We ran PW6B95-D3(BJ)//ωB97X-D3(BJ) on the gas-phase protolysis RhCl3 + HN(CH3)2 → Rh(N(CH3)2)Cl2 + HCl (remark: the same calculation in ωB97M-V missed its lab check on activation energies; a ground state's spin is unsure) and found that its activation enthalpy at 298 K (from separated reactants, singlet path) is -43.9 kJ/mol.
We ran PW6B95-D3(BJ)//ωB97X-D3(BJ) on the gas-phase formation of SiH2ClCH3 and CH4 from SiHCl(CH3)2 and H2 by protonolysis (remark: the same calculation in ωB97M-V missed its lab check on activation energies) and found that its activation enthalpy at 298 K (from separated reactants, singlet path) is 273.7 kJ/mol.
We ran PBE0-D3(BJ)//ωB97X-D3(BJ) on the gas-phase abstraction Mo(PhEt)2 + CH3 → Mo(cyclo[C(CH2CH2)CHCHCHCHCH])(PhEt) + CH4 (PhEt: ethylbenzene) (remark: the same calculation in ωB97M-V missed its lab check on activation energies) and found that its activation enthalpy at 298 K (from separated reactants, doublet path) is 38.5 kJ/mol.
We ran ωB97M-V//ωB97X-D3(BJ) on the formation of Ir(N(CH3)2)Cl2 and SiH3Cl from IrCl3 and SiH3N(CH3)2 by gas-phase ligand exchange (remark: not checked against measurements; strong spin-orbit coupling is left out) and found that its activation enthalpy at 298 K (from separated reactants, triplet path) is -77.4 kJ/mol.